Formula & System & Method & Remark & Result \\
\hline
the aqueous oxidation of the Ge-H bond of GeH(GeH3)2-H (a cluster model of germanium) by peracetic acid & 3 further explicit waters, etchant at 1 mol/L, one-step oxidation & ωB97M-V/SMD//B3LYP-D4 & this method missed its lab check; probably too high, as this functional overestimates saddles with a long O-O bond & Gibbs energy of the transition state relative to the separated reactants (Ge-O forms, H-O forms, Ge-H breaks, O-O breaks and 2 H transfers, 25 °C) 124.7 kJ/mol \\
cleavage of the Y–O bond by aqueous OH⁻ in the YCl$_2$(H$_2$O)-OY(OH)$_2$(H$_2$O) cluster model of Y$_2$O$_3$ & hydrolytic pathway, 1 M etchant, 3 added explicit waters & r2SCAN-D4/SMD//B3LYP-D4 & this method missed its lab check; in ωB97M-V/SMD it lies below a neighboring minimum, so is no barrier from that side; includes the metal's uptake of water; the metal may hold too few waters; forms with a further bridge, which can be much lower, were left out & Gibbs energy of the transition state relative to the separated reactants (Y-O breaks, 25 °C) -45.0 kJ/mol \\
wet-etch step in which aqueous NH$_2$OH, reacting through its O, breaks the Ti-O bond of Ti(OH)$_3$-OTi(OH)$_3$ (cluster model for TiO$_2$) & 3 more waters included explicitly, 1 mol dm⁻³ etchant, proceeds directly with no adduct & ωB97M-V/C-PCM//B3LYP-D4 & this method missed its lab check; in ωB97M-V/SMD it lies below a neighboring minimum, so is no barrier from that side; includes the metal's uptake of water; the metal may hold too few waters; forms with a further bridge, which can be much lower, were left out & Gibbs energy of the transition state relative to the separated reactants (Ti-O forms and Ti-O breaks, 25 °C) 30.8 kJ/mol \\
Si-Ge bond oxidation in an aqueous medium with H$_2$SO$_5$ as the oxidizing agent (SiGe represented by a Si(GeH$_3$)(OH)$_2$-GeH$_3$ cluster) & +3 explicit H2O, [preassociated etchant] = 1 M, one-step oxidation & PBE0-D3(BJ)/SMD//B3LYP-D4 & this method missed its lab check; a structure keeps a stray imaginary mode & Gibbs energy of the transition state relative to the separated reactants (Si-O forms, Ge-O forms, Si-Ge breaks, O-O breaks and 2 H transfers, 25 °C) 78.8 kJ/mol \\
the aqueous cleavage of the Si-Br bond of SiH(SiH3)2-Br (a cluster model of silicon after a halogen's etch) by OH⁻ & 3 further explicit waters, etchant at 1 mol/L, direct path with no adduct & ωB97M-V/C-PCM//B3LYP-D4 & this method missed its lab check; no saddle was found, so a constrained structure stands in for it & Gibbs energy of the transition state relative to the separated reactants (Si-O forms, Si-Br breaks and H transfer, 25 °C) 37.5 kJ/mol \\
wet-chemical oxidation of SiGe by aqueous H$_2$O$_2$ as modeled at the Ge-Ge bond of the GeH(GeH$_3$)(SiH$_3$)-GeH$_3$ cluster & 3 additional explicit water molecules, 1 M etchant, single-step oxidation & ωB97M-V/SMD//B3LYP-D4 & this method missed its lab check; probably too high, as this functional overestimates saddles with a long O-O bond & Gibbs energy of the transition state relative to the separated reactants (2 Ge-O bonds form, Ge-Ge breaks, O-O breaks and H transfer, 25 °C) 183.0 kJ/mol \\
the aqueous cleavage of the Sn-O bond of Sn(CH3)(OH)2-OSn(OH)2CH3 (a cluster model of a tin-oxo resist) by OH⁻ & 3 further explicit waters, etchant at 1 mol/L, hydrolysis & ωB97M-V/C-PCM//B3LYP-D4 & this method missed its lab check; no saddle was found, so a constrained structure stands in for it; includes the metal's uptake of water; the metal may hold too few waters; forms with a further bridge, which can be much lower, were left out & Gibbs energy of the transition state relative to the separated reactants (Sn-O breaks, 25 °C) -37.9 kJ/mol \\